Simulation summary

Al2NbVTe6 [P-1] by r2SCAN+rVV10 -> enthalpy of formation -0.54 eV atom⁻¹
BaNi2Cl6 [P-1] by r2SCAN+U -> enthalpy of formation -1.63 eV atom⁻¹